First-principles data

At the DFT-PBEsol level, chalcopyrite copper aluminum telluride shows a calculated smallest direct gap of 1.141 eV. In the lab, it shows a band gap of 2.06 eV.
At the DFT-PBEsol level, HfZr₃O₈ (No. 38) (-1% equibiaxial strain in (010)) shows an energy relative to the unstrained cell of 2.427 meV/atom and a mean in-plane stress, positive in tension of -3.214 GPa.
According to DFT-r2SCAN, SnGe₂SiO₈ (No. 47) (+2% uniaxial deformation along [010]) has a calculated band gap of 1.72 eV.
At the RPBE level, TaWO4 (I41md) shows a density of states within about 0.4 eV of the Fermi level of 0.315 states/eV per atom.
At the DFT (LDA) level, Fe₃IrPt₃Ni₅ (No. 47) (remark: doubtful: it includes the strain energy of another functional's geometry) shows an energy of formation of -0.03 eV per atom.
At the SevenNet-l3i5 (machine-learned potential) level, Li2TaNbO6 (R3) shows an energy of formation of -2.59 eV per atom.
At the PBE+D3(BJ) level, WMoS₄ (No. 164) shows an energy of formation of -0.99 eV per atom.
At the DFT-r2SCAN level, YBiO₂Te (No. 107) shows a mean electron mass of 0.21 electron masses.
According to DFT-PBEsol, KSrBr3 (P4/mbm) has a calculated band gap of 3.87 eV.
At the DFT-PBE level, a two-dimensional structure of WMoSe₄ shows a hole mass (harmonic mean over directions) of 0.517 m_e.
At the DFT-PBE level, PdCoOS (No. 160) (-2% equibiaxial strain in (112̄0)) shows a volume of 13.0 Å³ per atom.
According to B3PW91, InGaPSb (Pmm2) (+1% biaxial strain in the (001) plane) (remark: doubtful: the run may have ended in a false, metastable or unconverged electronic or spin state) has a calculated smallest direct gap of 0.273 eV.
According to DFT-PBEsol, HfVB2 (Pmn21) (+2.25% shear strain between [001] and [010]) has a mean distance to the nearest neighbour of 2.068 Å, a shortest distance from V to its first shell of neighbours of 2.226 Å and a longest distance from V to its first shell of neighbours of 2.315 Å.
According to MS2, a two-dimensional structure of Bi₅SbSeTe₈ (in-plane strain: -2%, biaxial) has a hole mass (harmonic mean over directions) of 0.295 m_e, an energy relative to the unstrained cell of 6.242 meV/atom and a mean in-plane stress, positive in tension of -1.601 N/m.
According to DFT-PBEsol, NaLiTa₂O₆ (No. 146) (-1.5% uniaxial deformation along [11̄00]) has a mean electron mass of 0.93 electron masses.
At the WC level, CoPdB (No. 69) shows a density of states within about 0.2 eV of the Fermi level of 0.852 states/eV per atom, a spin polarisation near the Fermi level of -45.44 % and a largest spin moment on one atom of 0.958 μB.
At the SCAN level, Al4C2Si (R3m) shows a density of states within about 0.2 eV of the Fermi level of 0.382 states/eV per atom.
At the DFT-PBE level, Ba2FeNbO6 (P4/mmm) (+3.6% shear strain between [100] and [001]) shows a net moment of 0.42 μB per atom.
At the LAK level, Ta₂Nb₂CN₃ (No. 123) (at a pressure of 8 GPa) shows a density of states within about 0.2 eV of the Fermi level of 0.460 states/eV per atom.
At the DFT (LDA) level, MoFeGa₂Ge₂ (No. 115) (+1.6% uniaxial deformation along [100]) shows a lattice constant c of 5.751 Å, a density of 7.928 g/cm³, a mean distance to the nearest neighbour of 2.487 Å, a shortest distance from Fe to its first shell of neighbours of 2.525 Å, a longest distance from Fe to its first shell of neighbours of 2.820 Å and a mean transverse strain of -0.579 %.
At the DFT-PBEsol level, CrTi₃ZrN₅ (No. 107) shows an energy of formation of -1.59 eV per atom.
At the DFT-PBE level, InGaAs₂ (No. 156) shows a volume of 26.7 Å³ per atom.
At the DFT-r2SCAN level, KYHf₂O₆ (No. 123) shows a density of 7.227 g/cm³, a mean distance to the nearest neighbour of 2.184 Å, a lattice constant a of 4.044 Å, a lattice constant c of 8.164 Å and a mean distance from the Y site to its 12 nearest neighbours of 2.721 Å.
At the DFT-r2SCAN level, SnSi₄C₅ (No. 119) shows a volume of 11.4 Å³ per atom.
At the DFT-PBEsol level, CdSnP₂ (cadmium tin phosphide) (No. 160) shows an energy of formation of -0.03 eV per atom. In experiments on CdSnP2 (I-42d), the formation enthalpy is -89.8 kJ/mol.
According to PBEsol+D3(BJ), Zn₄SSe₂Te (No. 156) (+0.8% equibiaxial strain in (0001)) has a hole mass (harmonic mean over directions) of 0.273 m_e, an energy relative to the unstrained cell of 0.896 meV/atom and a mean in-plane stress, positive in tension of 1.038 GPa.
At the DFT (LDA) level, MoO₃ (molybdenum(VI) oxide) (No. 33) (under +1.5% shear between [001] and [010]) (remark: doubtful) shows a hole mass (harmonic mean over directions) of 3.374 m_e.
At the MACE-MPA-0 (machine-learned potential) level, Ge5SiN8 (I-4) (+4.5% shear strain between [100] and [001]) shows an energy relative to the unstrained cell of 9.445 meV/atom and a shear stress of 5.918 GPa.
According to MACE-MPA-0 (machine-learned potential), Zn₃N₂O₈ (No. 14) has a lowest optical phonon at the zone centre (negative if imaginary) of 10.99 cm⁻¹.
At the RPBE level, TiMoCoAl (No. 216) shows a volume of 14.9 Å³ per atom.
At the DFT-PBE level, monoclinic NaOH (P21/m) (-1% biaxial strain in the (001) plane) (remark: doubtful) shows a hole mass (harmonic mean over directions) of 1.383 m_e.
At the rev-vdW-DF2 level, H₂TeO₄ (metatelluric acid) (No. 19) (-0.75% equibiaxial strain in (001)) (remark: doubtful) shows a hole mass (harmonic mean over directions) of 5.214 m_e.